First-principles data

## neutral C atom interacting with a neutral Si atom in vacuum, spin treatment: unrestricted, state: lowest found
scalar-relativistic r2SCAN results
⟨S^2⟩ at 1.3 Å separation: 0.36
⟨S^2⟩ at 1.4 Å separation: 2.02
⟨S^2⟩ at 1.5 Å separation: 2.02

## neutral Kr atom interacting with a neutral La atom in vacuum, spin treatment: unrestricted, state: lowest found
scalar-relativistic r2SCAN results
⟨S^2⟩ at 2.4 Å separation: 1.49
⟨S^2⟩ at 2.6 Å separation: 1.53
⟨S^2⟩ at 2.8 Å separation: 1.56
⟨S^2⟩ at 3 Å separation: 3.75
⟨S^2⟩ at 3.25 Å separation: 3.75
⟨S^2⟩ at 3.5 Å separation: 3.75

## neutral He atom interacting with a neutral B atom in vacuum, spin treatment: unrestricted, state: lowest found
scalar-relativistic r2SCAN results
⟨S^2⟩ at 2 Å separation: 0.76
⟨S^2⟩ at 2.2 Å separation: 0.76
⟨S^2⟩ at 2.4 Å separation: 0.76
⟨S^2⟩ at 2.6 Å separation: 0.76

## neutral Nb atom interacting with a neutral Pd atom in vacuum, spin treatment: unrestricted, state: lowest found
scalar-relativistic r2SCAN results
⟨S^2⟩ at 0.3 Å separation: 0.76
⟨S^2⟩ at 0.35 Å separation: 3.76
⟨S^2⟩ at 0.4 Å separation: 0.75
⟨S^2⟩ at 0.45 Å separation: 1.41
⟨S^2⟩ at 0.5 Å separation: 8.75
⟨S^2⟩ at 0.6 Å separation: 8.75

## neutral N atom interacting with a neutral Cl atom in vacuum, spin treatment: unrestricted, state: lowest found
scalar-relativistic r2SCAN results
⟨S^2⟩ at 0.35 Å separation: 0.00
⟨S^2⟩ at 0.4 Å separation: 0.00
⟨S^2⟩ at 0.45 Å separation: 0.00
⟨S^2⟩ at 0.5 Å separation: 0.00
⟨S^2⟩ at 0.6 Å separation: 2.01
⟨S^2⟩ at 0.7 Å separation: 2.01

## Mg–Mg pair (neutral atoms, isolated), spin treatment: unrestricted, state: lowest found
scalar-relativistic r2SCAN results
⟨S^2⟩ at 2.4 Å separation: 0.00
⟨S^2⟩ at 2.6 Å separation: 0.00
⟨S^2⟩ at 2.8 Å separation: 0.00
⟨S^2⟩ at 3 Å separation: 0.00
⟨S^2⟩ at 3.25 Å separation: 0.00

## neutral B atom interacting with a neutral Tl atom in vacuum, spin treatment: unrestricted, state: lowest found
scalar-relativistic r2SCAN results
⟨S^2⟩ at 0.5 Å separation: 0.00
⟨S^2⟩ at 0.6 Å separation: 2.01
⟨S^2⟩ at 0.7 Å separation: 2.01
⟨S^2⟩ at 0.8 Å separation: 2.01
⟨S^2⟩ at 0.9 Å separation: 2.01
⟨S^2⟩ at 1 Å separation: 2.01

## neutral In atom interacting with a neutral Pb atom in vacuum, spin treatment: unrestricted, state: lowest found
scalar-relativistic r2SCAN results
⟨S^2⟩ at 0.9 Å separation: 0.75
⟨S^2⟩ at 1 Å separation: 0.75
⟨S^2⟩ at 1.1 Å separation: 0.76
⟨S^2⟩ at 1.2 Å separation: 0.76
⟨S^2⟩ at 1.3 Å separation: 0.76
⟨S^2⟩ at 1.4 Å separation: 0.76